Relaxed structures from a DFT study of the etch step CH3Cl(g) → CH3 (on 1 Sb) + Cl (on 1 Ga) (CH3Cl breaking its C-Cl bond) on bare GaSb(110)

They can include metastable forms, forms that only their symmetry keeps from distorting, and reference structures, such as a clean host or a free molecule. Many lattices were held, and may come from another functional. Learned potentials proposed many of the starting structures, and made any amorphous part.

A slab (1 C, 1 Cl, 30 Ga, 3 H and 30 Sb atoms), relaxed in r2SCAN+rVV10 with the first 24 atoms held:
65
Lattice="12.9496 0 0 0 12.209 0 0 0 25" pbc="T T F"
Sb 2.157 4.775 6.002
Sb 6.475 4.777 6
Sb 10.793 4.775 6.002
Sb 2.159 10.876 6
Sb 6.475 10.875 6.001
Sb 10.791 10.876 6
Ga 0 3.484 6.759
Ga 4.317 3.487 6.758
Ga 8.633 3.487 6.758
Ga 0 9.585 6.756
Ga 4.316 9.586 6.758
Ga 8.633 9.586 6.758
Sb 0 1.48 8.437
Sb 4.318 1.482 8.436
Sb 8.632 1.482 8.436
Ga 2.156 6.043 8.356
Ga 6.475 6.041 8.355
Ga 10.794 6.043 8.356
Sb 0 7.59 8.443
Sb 4.316 7.584 8.438
Sb 8.634 7.584 8.438
Ga 2.16 12.147 8.351
Ga 6.475 12.145 8.352
Ga 10.789 12.147 8.351
Ga 0.005 3.027 10.591
Ga 4.312 3.024 10.594
Ga 8.631 3.039 10.586
Sb 2.158 4.575 10.591
Sb 6.468 4.575 10.588
Sb 10.796 4.571 10.588
Ga 0 9.149 10.588
Ga 4.315 9.143 10.586
Ga 8.636 9.147 10.582
Sb 2.16 10.69 10.593
Sb 6.475 10.685 10.591
Sb 10.791 10.692 10.589
Sb 8.631 1.485 12.746
Sb -0.001 7.584 12.732
Sb 4.306 7.577 12.734
Sb 8.633 7.582 12.726
Sb 0.008 1.478 12.751
Sb 4.319 1.498 12.753
Ga 2.149 6.027 12.834
Ga 6.472 6.043 12.818
Ga 10.791 6.04 12.816
Ga 2.172 12.145 12.838
Ga 6.468 12.149 12.827
Ga 10.792 12.15 12.829
Ga 0.013 3.49 14.429
Ga 8.643 3.5 14.421
Ga 4.303 9.571 14.425
Ga 8.648 9.576 14.414
Ga 12.942 9.578 14.423
Ga 4.329 3.406 14.569
Sb 2.161 4.788 15.192
Sb 6.492 4.804 15.179
Sb 10.802 4.785 15.181
Sb 6.478 10.848 15.168
Sb 2.148 10.866 15.195
Sb 10.79 10.882 15.19
Cl 4.24 1.778 16.749
H 6.568 2.165 16.869
C 5.834 1.77 17.57
H 6.055 0.735 17.818
H 5.754 2.398 18.452

A slab (1 C, 1 Cl, 30 Ga, 3 H and 30 Sb atoms), relaxed in r2SCAN+rVV10 with the first 24 atoms held:
65
Lattice="12.9496 0 0 0 12.209 0 0 0 25" pbc="T T F"
Sb 2.157 4.775 6.002
Sb 6.475 4.777 6
Sb 10.793 4.775 6.002
Sb 2.159 10.876 6
Sb 6.475 10.875 6.001
Sb 10.791 10.876 6
Ga 0 3.484 6.759
Ga 4.317 3.487 6.758
Ga 8.633 3.487 6.758
Ga 0 9.585 6.756
Ga 4.316 9.586 6.758
Ga 8.633 9.586 6.758
Sb 0 1.48 8.437
Sb 4.318 1.482 8.436
Sb 8.632 1.482 8.436
Ga 2.156 6.043 8.356
Ga 6.475 6.041 8.355
Ga 10.794 6.043 8.356
Sb 0 7.59 8.443
Sb 4.316 7.584 8.438
Sb 8.634 7.584 8.438
Ga 2.16 12.147 8.351
Ga 6.475 12.145 8.352
Ga 10.789 12.147 8.351
Ga 0.015 3.005 10.604
Ga 4.307 3.021 10.599
Ga 8.628 3.04 10.592
Sb 2.155 4.574 10.584
Sb 6.462 4.579 10.597
Sb 10.809 4.552 10.578
Ga 4.301 9.145 10.583
Ga 8.639 9.149 10.575
Ga 12.944 9.151 10.587
Sb 2.152 10.694 10.602
Sb 6.469 10.673 10.567
Sb 10.789 10.694 10.592
Ga 6.432 0.04 12.702
Sb 8.636 7.504 12.663
Sb 0 7.583 12.718
Sb 4.304 7.551 12.715
Sb 0.015 1.482 12.789
Sb 8.636 1.505 12.774
Sb 4.291 1.57 12.793
Ga 2.133 6.007 12.836
Ga 10.815 6.004 12.808
Ga 2.199 12.159 12.842
Ga 10.791 12.158 12.826
Ga 6.459 5.971 12.891
Ga 8.863 9.433 14.361
Ga 0.023 9.552 14.43
Ga 0.017 3.516 14.463
Ga 8.593 3.516 14.476
Ga 4.102 9.465 14.476
Sb 6.516 10.567 14.797
Ga 4.26 3.23 14.873
Sb 2.153 4.827 15.189
Sb 6.427 4.761 15.24
Sb 10.781 4.792 15.185
Sb 10.832 10.884 15.211
Sb 2.109 10.928 15.259
H 7.454 0.442 16.232
C 6.817 11.818 16.535
Cl 4.068 1.825 16.607
H 5.856 12.198 16.875
H 7.309 11.224 17.304

A slab (1 C, 1 Cl, 30 Ga, 3 H and 30 Sb atoms), relaxed in r2SCAN+rVV10 with the first 24 atoms held:
65
Lattice="12.9496 0 0 0 12.209 0 0 0 25" pbc="T T F"
Sb 2.157 4.775 6.002
Sb 6.475 4.777 6
Sb 10.793 4.775 6.002
Sb 2.159 10.876 6
Sb 6.475 10.875 6.001
Sb 10.791 10.876 6
Ga 0 3.484 6.759
Ga 4.317 3.487 6.758
Ga 8.633 3.487 6.758
Ga 0 9.585 6.756
Ga 4.316 9.586 6.758
Ga 8.633 9.586 6.758
Sb 0 1.48 8.437
Sb 4.318 1.482 8.436
Sb 8.632 1.482 8.436
Ga 2.156 6.043 8.356
Ga 6.475 6.041 8.355
Ga 10.794 6.043 8.356
Sb 0 7.59 8.443
Sb 4.316 7.584 8.438
Sb 8.634 7.584 8.438
Ga 2.16 12.147 8.351
Ga 6.475 12.145 8.352
Ga 10.789 12.147 8.351
Ga 0.004 3.024 10.594
Ga 4.313 3.034 10.587
Ga 8.631 3.029 10.593
Sb 2.155 4.577 10.592
Sb 6.473 4.573 10.587
Sb 10.794 4.568 10.587
Ga 0.001 9.149 10.59
Ga 4.315 9.145 10.585
Ga 8.634 9.148 10.582
Sb 2.16 10.691 10.592
Sb 6.475 10.688 10.592
Sb 10.791 10.691 10.591
Sb 4.318 1.496 12.741
Sb -0.001 7.585 12.734
Sb 4.308 7.575 12.73
Sb 8.632 7.574 12.722
Sb 0.004 1.477 12.755
Sb 8.628 1.482 12.756
Ga 2.149 6.031 12.835
Ga 6.471 6.036 12.817
Ga 10.793 6.038 12.812
Ga 2.171 12.147 12.835
Ga 6.464 12.147 12.832
Ga 10.789 12.146 12.833
Ga 0.011 3.493 14.428
Ga 8.641 3.503 14.424
Ga 4.3 9.565 14.422
Ga 8.639 9.556 14.419
Ga 12.939 9.58 14.424
Ga 4.324 3.383 14.572
Sb 2.164 4.783 15.19
Sb 6.482 4.796 15.175
Sb 10.8 4.79 15.18
Sb 6.474 10.839 15.171
Sb 2.149 10.866 15.188
Sb 10.78 10.87 15.19
Cl 4.251 1.76 16.741
H 6.6 1.515 16.773
C 5.868 1.826 17.515
H 6.037 2.847 17.848
H 5.841 1.128 18.348

A slab (1 C, 1 Cl, 30 Ga, 3 H and 30 Sb atoms), relaxed in r2SCAN+rVV10 with the first 24 atoms held:
65
Lattice="12.9496 0 0 0 12.209 0 0 0 25" pbc="T T F"
Sb 2.157 4.775 6.002
Sb 6.475 4.777 6
Sb 10.793 4.775 6.002
Sb 2.159 10.876 6
Sb 6.475 10.875 6.001
Sb 10.791 10.876 6
Ga 0 3.484 6.759
Ga 4.317 3.487 6.758
Ga 8.633 3.487 6.758
Ga 0 9.585 6.756
Ga 4.316 9.586 6.758
Ga 8.633 9.586 6.758
Sb 0 1.48 8.437
Sb 4.318 1.482 8.436
Sb 8.632 1.482 8.436
Ga 2.156 6.043 8.356
Ga 6.475 6.041 8.355
Ga 10.794 6.043 8.356
Sb 0 7.59 8.443
Sb 4.316 7.584 8.438
Sb 8.634 7.584 8.438
Ga 2.16 12.147 8.351
Ga 6.475 12.145 8.352
Ga 10.789 12.147 8.351
Ga 0.003 3.028 10.592
Ga 4.317 3.024 10.592
Ga 8.63 3.024 10.594
Sb 2.161 4.573 10.588
Sb 6.474 4.571 10.588
Sb 10.79 4.567 10.586
Ga 4.313 9.143 10.587
Ga 8.631 9.145 10.585
Ga 12.945 9.15 10.588
Sb 2.157 10.689 10.592
Sb 6.471 10.688 10.593
Sb 10.787 10.692 10.592
Sb 4.316 1.496 12.749
Sb 4.321 7.578 12.733
Sb 8.628 7.577 12.725
Sb 12.948 7.577 12.725
Sb 0.006 1.481 12.755
Sb 8.627 1.48 12.757
Ga 2.159 6.039 12.818
Ga 6.475 6.025 12.827
Ga 10.788 6.039 12.811
Ga 2.172 12.146 12.833
Ga 6.464 12.144 12.837
Ga 10.791 12.149 12.835
Ga 8.618 3.495 14.432
Ga 12.938 3.504 14.419
Ga 4.328 9.568 14.429
Ga 8.638 9.566 14.419
Ga 12.937 9.564 14.418
Ga 4.305 3.397 14.571
Sb 2.144 4.801 15.181
Sb 6.468 4.794 15.188
Sb 10.781 4.791 15.179
Sb 2.153 10.844 15.174
Sb 6.486 10.862 15.193
Sb 10.79 10.867 15.189
Cl 4.421 1.764 16.729
H 2.119 2.25 16.929
C 2.85 1.795 17.595
H 2.59 0.763 17.811
H 2.983 2.386 18.497
